- YPd2ZnGa2 intermetallic in P-3m1: r²SCAN shear modulus G 26.9 GPa, E-modulus 74.3 GPa, Poisson ratio (ν) 0.38, mass per unit volume 7.97 g/cm^3, bulk modulus (K) 102 GPa, universal anisotropy index (5G_V/G_R + K_V/K_R − 6) 11
- TiTaFe2 in P4/mmm: r²SCAN shear modulus G 90.8 GPa, E-modulus 230 GPa, Poisson ratio (ν) 0.27, mass per unit volume 10.3 g/cm^3, bulk modulus (K) 165 GPa, universal anisotropy index (5G_V/G_R + K_V/K_R − 6) 0.05
- SrLa2In9 intermetallic in P4/mmm: r²SCAN shear modulus G 27.7 GPa, E-modulus 69.8 GPa, Poisson ratio (ν) 0.26, mass per unit volume 7.08 g/cm^3, bulk modulus (K) 48.2 GPa, universal anisotropy index (5G_V/G_R + K_V/K_R − 6) 0.11
- BiCo2BP2O10 in P21/m: r2SCAN+U shear modulus G 58.0 GPa, E-modulus 149 GPa, Poisson ratio (ν) 0.29, mass per unit volume 5.31 g/cm^3, bulk modulus (K) 116 GPa, universal anisotropy index (5G_V/G_R + K_V/K_R − 6) 0.81; vs observed: BiCo2BP2O10 (phase not stated): density 5.319 g/cm³ (single crystal, calculated from X-ray cell)
- CaNi2(P2O7)2 in P1: r2SCAN+U shear modulus G 38.1 GPa, E-modulus 96.3 GPa, Poisson ratio (ν) 0.27, mass per unit volume 3.38 g/cm^3, bulk modulus (K) 64.6 GPa, universal anisotropy index (5G_V/G_R + K_V/K_R − 6) 1.2
- MnPd4Cu3 intermetallic in P4/mmm: r²SCAN shear modulus G 50.8 GPa, E-modulus 138 GPa, Poisson ratio (ν) 0.36, mass per unit volume 10.2 g/cm^3, bulk modulus (K) 163 GPa, universal anisotropy index (5G_V/G_R + K_V/K_R − 6) 4.6
- C10H10N4OS in P-1: r2SCAN+rVV10 shear modulus G 6.4 GPa, E-modulus 16.9 GPa, Poisson ratio (ν) 0.33, mass per unit volume 1.54 g/cm^3, bulk modulus (K) 12.9 GPa, universal anisotropy index (5G_V/G_R + K_V/K_R − 6) 26
- BaSrPd2 in Amm2: r²SCAN shear modulus G 17.5 GPa, E-modulus 45.4 GPa, Poisson ratio (ν) 0.30, mass per unit volume 6.29 g/cm^3, bulk modulus (K) 37.4 GPa, universal anisotropy index (5G_V/G_R + K_V/K_R − 6) 0.28
- YZr2Cu6 intermetallic in P6/mmm: r²SCAN shear modulus G 34.7 GPa, E-modulus 94.3 GPa, Poisson ratio (ν) 0.36, mass per unit volume 7.53 g/cm^3, bulk modulus (K) 104 GPa, universal anisotropy index (5G_V/G_R + K_V/K_R − 6) 0.31
- C18H22N4O8 in P-1: r2SCAN+rVV10 shear modulus G 8.0 GPa, E-modulus 20.8 GPa, Poisson ratio (ν) 0.30, mass per unit volume 1.54 g/cm^3, bulk modulus (K) 13.9 GPa, universal anisotropy index (5G_V/G_R + K_V/K_R − 6) 4.8
- La2NiRh2Si3 (lanthanum nickel rhodium silicide) in Amm2: r²SCAN shear modulus G 64.3 GPa, E-modulus 165 GPa, Poisson ratio (ν) 0.28, mass per unit volume 7.04 g/cm^3, bulk modulus (K) 127 GPa, universal anisotropy index (5G_V/G_R + K_V/K_R − 6) 0.18
- BaIr2GaB in I4mm: r²SCAN shear modulus G 49.8 GPa, E-modulus 124 GPa, Poisson ratio (ν) 0.25, mass per unit volume 10 g/cm^3, bulk modulus (K) 74.6 GPa, universal anisotropy index (5G_V/G_R + K_V/K_R − 6) 1.3
- Zr2NbC2 (zirconium niobium carbide) in C2/m: r²SCAN shear modulus G 103 GPa, E-modulus 261 GPa, Poisson ratio (ν) 0.26, mass per unit volume 6.69 g/cm^3, bulk modulus (K) 182 GPa, universal anisotropy index (5G_V/G_R + K_V/K_R − 6) 0.29
- La2Ga3Si (lanthanum gallium silicide) in P-6m2: r²SCAN shear modulus G 59.2 GPa, E-modulus 142 GPa, Poisson ratio (ν) 0.20, mass per unit volume 6.15 g/cm^3, bulk modulus (K) 76.9 GPa, universal anisotropy index (5G_V/G_R + K_V/K_R − 6) 0.12
- NbFe4Pd intermetallic in F-43m: r²SCAN shear modulus G 90.4 GPa, E-modulus 233 GPa, Poisson ratio (ν) 0.29, mass per unit volume 8.85 g/cm^3, bulk modulus (K) 183 GPa, universal anisotropy index (5G_V/G_R + K_V/K_R − 6) 0.36
- C7H5O2I in P21: r2SCAN+rVV10 shear modulus G 5.2 GPa, E-modulus 14.0 GPa, Poisson ratio (ν) 0.33, mass per unit volume 2.38 g/cm^3, bulk modulus (K) 12.9 GPa, universal anisotropy index (5G_V/G_R + K_V/K_R − 6) 2.2
- RuIrZnGa intermetallic in F-43m: r²SCAN shear modulus G 98.5 GPa, E-modulus 259 GPa, Poisson ratio (ν) 0.31, mass per unit volume 13.2 g/cm^3, bulk modulus (K) 230 GPa, universal anisotropy index (5G_V/G_R + K_V/K_R − 6) 0.48
- Ca2FeIrO6 double perovskite: r2SCAN+U shear modulus G 79.7 GPa, E-modulus 208 GPa, Poisson ratio (ν) 0.30, mass per unit volume 6.20 g/cm^3, bulk modulus (K) 176 GPa, universal anisotropy index (5G_V/G_R + K_V/K_R − 6) 0.17
- HfTaMoRh intermetallic in F-43m: r²SCAN shear modulus G 101 GPa, E-modulus 262 GPa, Poisson ratio (ν) 0.30, mass per unit volume 13.8 g/cm^3, bulk modulus (K) 218 GPa, universal anisotropy index (5G_V/G_R + K_V/K_R − 6) 0.34
- CaMg3Au4 intermetallic in P4/mmm: r²SCAN shear modulus G 28.1 GPa, E-modulus 75.3 GPa, Poisson ratio (ν) 0.34, mass per unit volume 9.79 g/cm^3, bulk modulus (K) 77.8 GPa, universal anisotropy index (5G_V/G_R + K_V/K_R − 6) 0.58
- Ca4OCl6 in P63mc: r²SCAN shear modulus G 18.7 GPa, E-modulus 49.1 GPa, Poisson ratio (ν) 0.32, mass per unit volume 2.66 g/cm^3, bulk modulus (K) 44.6 GPa, universal anisotropy index (5G_V/G_R + K_V/K_R − 6) 0.11
- TiMnPd6 intermetallic in P4/mmm: r²SCAN shear modulus G 65.6 GPa, E-modulus 175 GPa, Poisson ratio (ν) 0.33, mass per unit volume 10.4 g/cm^3, bulk modulus (K) 175 GPa, universal anisotropy index (5G_V/G_R + K_V/K_R − 6) 1.5
- C2H6CsF2Ga in C2/c: r2SCAN+rVV10 shear modulus G 5.2 GPa, E-modulus 13.5 GPa, Poisson ratio (ν) 0.30, mass per unit volume 2.88 g/cm^3, bulk modulus (K) 10.5 GPa, universal anisotropy index (5G_V/G_R + K_V/K_R − 6) 1.9
- Mg2In3TiS8 (magnesium indium titanium sulfide) in R-3m: r²SCAN shear modulus G 26.9 GPa, E-modulus 72.0 GPa, Poisson ratio (ν) 0.34, mass per unit volume 3.77 g/cm^3, bulk modulus (K) 74.7 GPa, universal anisotropy index (5G_V/G_R + K_V/K_R − 6) 1.2
- La3Au2Sn2 intermetallic in C2/m: r²SCAN shear modulus G 26.1 GPa, E-modulus 69.1 GPa, Poisson ratio (ν) 0.33, mass per unit volume 8.53 g/cm^3, bulk modulus (K) 64.8 GPa, universal anisotropy index (5G_V/G_R + K_V/K_R − 6) 0.43
- Rh5Pt7 intermetallic in C2/m: r²SCAN shear modulus G 100 GPa, E-modulus 264 GPa, Poisson ratio (ν) 0.32, mass per unit volume 17.7 g/cm^3, bulk modulus (K) 242 GPa, universal anisotropy index (5G_V/G_R + K_V/K_R − 6) 0.36
- CdV2(P2O7)2 in P-1: r2SCAN+U shear modulus G 44.8 GPa, E-modulus 114 GPa, Poisson ratio (ν) 0.28, mass per unit volume 3.73 g/cm^3, bulk modulus (K) 74.2 GPa, universal anisotropy index (5G_V/G_R + K_V/K_R − 6) 2.1
- RhPb in P6/mmm: r²SCAN shear modulus G 56.0 GPa, E-modulus 146 GPa, Poisson ratio (ν) 0.31, mass per unit volume 12.3 g/cm^3, bulk modulus (K) 125 GPa, universal anisotropy index (5G_V/G_R + K_V/K_R − 6) 0.13
- Mg4Ag3Au intermetallic in R-3m: r²SCAN shear modulus G 33.2 GPa, E-modulus 86.9 GPa, Poisson ratio (ν) 0.31, mass per unit volume 7.19 g/cm^3, bulk modulus (K) 75.9 GPa, universal anisotropy index (5G_V/G_R + K_V/K_R − 6) 2.4
- WRuZn intermetallic in P4/nmm: r²SCAN shear modulus G 110 GPa, E-modulus 284 GPa, Poisson ratio (ν) 0.29, mass per unit volume 13.5 g/cm^3, bulk modulus (K) 224 GPa, universal anisotropy index (5G_V/G_R + K_V/K_R − 6) 0.32
- CrPd14Sn intermetallic in P4/mmm: r²SCAN shear modulus G 47.2 GPa, E-modulus 130 GPa, Poisson ratio (ν) 0.38, mass per unit volume 11.4 g/cm^3, bulk modulus (K) 176 GPa, universal anisotropy index (5G_V/G_R + K_V/K_R − 6) 1.7
- BiF5 (bismuth fluoride) in C2/c: r2SCAN+rVV10 shear modulus G 14.3 GPa, E-modulus 35.5 GPa, Poisson ratio (ν) 0.24, mass per unit volume 5.92 g/cm^3, bulk modulus (K) 20.2 GPa, universal anisotropy index (5G_V/G_R + K_V/K_R − 6) 1.7; vs observed: BiF5 (I4/m): density 5.55 g/cm³ (298 K)